DFT results

Ru(0001) + (2×2)-O_hcp at θ = 1/4, reaction C3H9Si* → CH3* + C2H6Si* at a full inhibitor layer of (dimethylamino)trimethylsilane (bound by SiMe3(NMe2) → SiC3H9* + C2H6N*; 1.1 per nm²), 1.76 nm² cell; optB88-vdW//r2SCAN+rVV10 (remark: r2SCAN+rVV10 missed its lab check on layers' densities and losses; the products may lie far above their lowest places); heat of reaction at the DFT energy level (ΔE), to adsorbed products 1.05 eV
amorphous HfO₂ with 6.7 OH/nm², reaction O-H* + Hf(NO3)4 → O-Hf(NO3)3* + HNO3 at a full inhibitor layer of aniline (bound by aniline + OH* → C6H6N* + H2O; 4.2 per nm²), less one molecule per cell,, 1.19 nm² cell; rev-vdW-DF2//r2SCAN+rVV10 (remark: not checked against measurements; one patch of a glass that a learned potential made); reaction energy from the separated reactants to the separated products -0.60 eV
bare W(110), reaction [C3H5O]* + Hf(NMe2)4 → NMe2* + [C3H5O]Hf(NMe2)3* (Hf(NMe2)4 = tetrakis(dimethylamido)hafnium) at a full inhibitor layer of acetone (bound by acetone → C3H5O* + ½ H2; 4.7 per nm²), less one molecule per cell,, 1.48 nm² cell; rev-vdW-DF2//r2SCAN+rVV10 (remark: not checked against measurements); ΔE_rxn (separated reactants → adsorbed products) 0.04 eV
bare Cu(111), reaction HfCpCl3 → Hf(C5H5)Cl2* + Cl* (HfCpCl3 = trichloro(cyclopentadienyl)hafnium) at a full inhibitor layer of acetic acid (bound by AcOH → C2H3O2* + ½ H2; 6.7 per nm²), 1.48 nm² cell; rev-vdW-DF2//r2SCAN+rVV10 (remark: not checked against measurements; the inhibitors move aside, over an unknown barrier); ΔE_rxn (separated reactants → adsorbed products) -0.55 eV
bare TiN(100), reaction 4 PC8H18O3* → P2C16H34O5* + PC8H19O3* + PC8H17O3* + H2O* at a full inhibitor layer of octylphosphonic acid (bound by OctPO3H2 → PC8H18O3* + ½ H2; 5.0 per nm²), 1.78 nm² cell; optB88-vdW//r2SCAN+rVV10 (remark: r2SCAN+rVV10 missed its lab check on layers' densities and losses; other bonds change too; the products may lie far above their lowest places); heat of reaction at the DFT energy level (ΔE), to adsorbed products 1.30 eV
Si(100)-(2×1), with one NH2 and one H on each dimer, and every NH2 on the same side of the row, reaction Mo(CO)6 → MoC6O6(NH2)* (in which the surface's Si-N bond parts, with what it took from the surface in brackets), 1.18 nm² cell; ωB97M-V//r2SCAN+rVV10 (remark: not checked against measurements); ΔE_rxn (separated reactants → adsorbed products, surface annealed) -0.02 eV
NH₂-functionalized α-cristobalite SiO₂(101) (4.9 groups nm⁻²), reaction N-H* + HfCp(NMe2)3 → N-Hf(NMe2)3* + CpH (HfCp(NMe2)3 = (cyclopentadienyl)tris(dimethylamido)hafnium), 1.63 nm² cell; HSE06-D3(BJ)//r2SCAN+rVV10 (remark: not checked against measurements; the slab has a lower form; the surface is metastable, as it has a lower form); ΔE_rxn (separated reactants → adsorbed products) -0.45 eV; reaction energy from the separated reactants to the separated products 0.01 eV; E_des of the gaseous product 0.46 eV
amorphous MoO₃ with an OH density of 4.1 nm⁻², as a model of native Mo oxide, reaction O-[C4H12NSi]* + Ru(EtCp)2 → O-Ru(EtCp)* + [C4H12NSi]EtCp (Ru(EtCp)2 = bis(ethylcyclopentadienyl)ruthenium) at a full inhibitor layer of bis(dimethylamino)dimethylsilane (bound by SiMe2(NMe2)2 + H* → SiC4H12N* + C2H7N; 2.0 per nm²), less one molecule per cell,, 1.46 nm² cell; HSE06-D3(BJ)//r2SCAN+rVV10 (remark: not checked against measurements; its electronic state is in doubt; one patch of a glass that a learned potential made); ΔE_rxn (separated reactants → adsorbed products) 1.84 eV; reaction energy from the separated reactants to the separated products 3.06 eV
amorphous Al₂O₃ with 7.2 OH/nm², reaction [C8H17O3P]H* + MoO2Cl2 → [C8H17O3P]MoO2Cl* + HCl at a full inhibitor layer of octylphosphonic acid (bound by OctPO3H2 → OctPO3H2*; 4.5 per nm²), less one molecule per cell,, 1.11 nm² cell; rev-vdW-DF2//r2SCAN+rVV10 (remark: not checked against measurements; a chelated product may be lower; one patch of a glass that a learned potential made; the reference layer relaxed to a lower form; the slab has a lower form); reaction energy from the separated reactants to the separated products 0.39 eV
hydroxylated rutile SnO2(110), with 4.7 terminal OH and 4.7 bridging OH per nm², reaction C3H9OSi* + H* → C3H10OSi at a full inhibitor layer of (dimethylamino)trimethylsilane (bound by SiMe3(NMe2) + H* → SiC3H9* + C2H7N; 2.3 per nm²), 1.29 nm² cell; ωB97M-V//r2SCAN+rVV10 (remark: r2SCAN+rVV10 missed its lab check on layers' densities and losses; sensitive to the slab's thickness); heat of reaction at the DFT energy level (ΔE), to adsorbed products 0.37 eV; reaction energy ΔE, products fully separated 2.59 eV; E_des of the gaseous product 2.22 eV
bare Pt(111), reaction MoO2Cl2 → MoO2Cl* + Cl* at a full inhibitor layer of butylphosphonic acid (bound by BuPO3H2 → PC4H10O3* + ½ H2; 4.8 per nm²), less one molecule per cell,, 1.67 nm² cell; r2SCAN+rVV10 (remark: not checked against measurements; the reference layer relaxed to a lower form); ΔE_rxn (separated reactants → adsorbed products) -1.56 eV
bare cubic TaN(100), distorted, reaction Hf(NMe2)4 → C8H23HfN4* + H* (by C-H scission, on the surface's metal atoms; Hf(NMe2)4 = tetrakis(dimethylamido)hafnium) at a full inhibitor layer of (dimethylamino)trimethylsilane (bound by SiMe3(NMe2) → SiC5H14N* + ½ H2; 1.9 per nm²), less one molecule per cell,, 1.54 nm² cell; rev-vdW-DF2//r2SCAN+rVV10 (remark: not checked against measurements; its electronic state is in doubt; no path to this product was searched; the ideal slab's distortion is peculiar to this cell); ΔE_rxn (separated reactants → adsorbed products) -1.26 eV
model Ru native oxide: disordered RuO₂ overlayer on Ru(0001), 3.8 OH per nm², reaction AlMe2(OiPr) → AlMe(OiPr)* + Me* (AlMe2(OiPr) = isopropoxodimethylaluminium), 1.57 nm² cell; r2SCAN+rVV10 (remark: not checked against measurements; a structure isn't fully relaxed; one patch of a glass that a learned potential made; the reference surface relaxed to a lower form); ΔE_rxn (separated reactants → adsorbed products) -3.38 eV
hydroxylated h-La₂O₃(0001) with 10.0 OH nm⁻², reaction [C4H9S]* + MoO2Cl2 → Cl* + [C4H9S]MoO2Cl at a full inhibitor layer of butanethiol (bound by BuSH + OH* → C4H9S* + H2O; 5.8 per nm²), 1.20 nm² cell; rev-vdW-DF2//r2SCAN+rVV10 (remark: not checked against measurements; other bonds change too; the slab has a lower form; the surface has many forms, and lower ones may exist); reaction energy from the separated reactants to the separated products -0.27 eV
amorphous WO3 with 4.1 OH per nm² (a model of tungsten's native oxide), reaction O-H* + HfCl4 → O-HfCl3* + HCl at a full inhibitor layer of trimethoxy(propyl)silane (bound by Si(nPr)(OMe)3 + H* → SiC5H13O2* + CH4O; 2.0 per nm²), 1.46 nm² cell; rev-vdW-DF2//r2SCAN+rVV10 (remark: not checked against measurements; one patch of a glass that a learned potential made); ΔE_rxn (separated reactants → adsorbed products) -0.17 eV; reaction energy from the separated reactants to the separated products 0.07 eV
non-crystalline Si₃N₄ with 4.3 surface NH₂ and 4.3 surface NH per square nanometer, reaction N-H* + Rh(acac)3 → N-Rh(acac)2* + Hacac (Rh(acac)3 = tris(acetylacetonato)rhodium), 2.33 nm² cell; ωB97M-V//r2SCAN+rVV10 (remark: not checked against measurements; its edge-sharing tetrahedra may be unusually reactive; one patch of a glass that a learned potential made; the slab has a lower form); ΔE_rxn (separated reactants → adsorbed products) -0.31 eV; reaction energy from the separated reactants to the separated products 1.15 eV; E_des of the gaseous product 1.46 eV
Mo(110), with half a layer of O in threefold hollows (2×1), reaction Hf(NMe2)4 → HfC6H18N3* + C2H6N* (Hf(NMe2)4 = tetrakis(dimethylamido)hafnium) at a full inhibitor layer of (dimethylamino)trimethylsilane (bound by SiMe3(NMe2) → SiC3H9* + C2H6N*; 1.1 per nm²), 1.82 nm² cell; r2SCAN+rVV10 (remark: not checked against measurements; the inhibitors move aside, over an unknown barrier); ΔE_rxn (separated reactants → adsorbed products) -1.62 eV
hydroxylated monoclinic ZrO2(-111), with 4.5 bridging OH per nm², reaction [C2H3O2]* + HfCl4 → Cl* + [C2H3O2]HfCl3* at a full inhibitor layer of acetic acid (bound by AcOH + OH* → C2H3O2* + H2O; 4.5 per nm²), less one molecule per cell,, 1.33 nm² cell; r2SCAN+rVV10 (remark: not checked against measurements; in the adsorbed product the ligand only bridges to the surface); ΔE_rxn (separated reactants → adsorbed products) -2.57 eV
amorphous Ta₂O₅ with 4.7 OH/nm², reaction Mo(MeCp)(CO)2(NO) → Mo(CO)2(NO)* + MeCp* (Mo(MeCp)(CO)2(NO) = dicarbonyl(methylcyclopentadienyl)(nitrosyl)molybdenum), 1.27 nm² cell; ωB97M-V//r2SCAN+rVV10 (remark: not checked against measurements; one patch of a glass that a learned potential made; the slab has a lower form); ΔE_rxn (separated reactants → adsorbed products, surface annealed) -0.32 eV
wurtzite CoO(0001) with 5.7 bridging OH per nm² (a model of cobalt's native oxide), carrying the product of Mo(CO)6 → Mo(CO)5* + CO, reaction Mo(CO)5* + H2 → Mo(CO)4(H2)* + CO, 1.40 nm² cell; HSE06-D3(BJ)//r2SCAN+rVV10 (remark: not checked against measurements); ΔE_rxn (separated reactants → adsorbed products) 0.74 eV; reaction energy from the separated reactants to the separated products 1.00 eV; E_des of the gaseous product 0.26 eV